Within dielectric-dependent PBE0, amorphous Ca0.5La0.5O0.76N0.33/4H-SiC (remark: a learned potential made the glass) is found to have a calculated band gap of the dielectric of 2.66 eV.
amorphous Hf0.5Sn0.5O1.22N0.52/GaN was studied in dielectric-dependent PBE0 (remark: a learned potential made the glass), where its calculated band gap of the dielectric equals 3.19 eV.
Within dielectric-dependent PBE0, amorphous B2Si2O7/GaN (remark: a learned potential made the glass) is found to have a calculated band gap of the dielectric of 10.4 eV.
amorphous Ca0.8Al0.2O1.1 on GaN was studied in dielectric-dependent PBE0 (remark: a learned potential made the glass), where its calculated band gap of the dielectric equals 5.48 eV.